Compound & Space group & Theory & Calculated VBM–CBM gap [eV] \\
\hline
LaCoN & P4$_{2}$/mmc & HSE & 0.00 \\
C$_{15}$H$_{10}$ClNO$_{4}$S & P$\bar{1}$ & r2SCAN+rVV10 & 1.94 \\
C$_{7}$H$_{10}$CoN$_{2}$O$_{11}$ & P$\bar{1}$ & HSE & 2.48 \\
lakargiite (CaZrO$_{3}$) & - & GW (G0W0 from r2SCAN) & 6.27 \\
Ta$_{3}$W & Pm$\bar{3}$n & r²SCAN & 0.00 \\
AlV4Te8 & F-43m & HSE & 0.30 \\
Cs$_{2}$CaZnAs$_{2}$ & Ibam & HSE & 1.62 \\
MgRhCuIn & Pmmm & r²SCAN & 0.00 \\